Simulation summary

Task: estimate the PBEsol result for V_{Zr}× in MgZrPdCu (space group F-43m) (32-atom cell, from the pure elements).
Answer: ΔEf 2.8 eV